First-principles data

When the potassium aluminum telluride KAlTe$_{2}$ [I4/mcm] is calculated with AFQMC on cohesion (against r²SCAN+rVV10), the ΔE$_{coh}$ (AFQMC − DFT) is -0.09 eV atom⁻¹.
When the strontium rhodium platinum boride Sr$_{2}$Rh$_{4}$PtB$_{4}$ [Fmmm] is calculated with r²SCAN, the G is 89 GPa and the Young modulus is 227 GPa.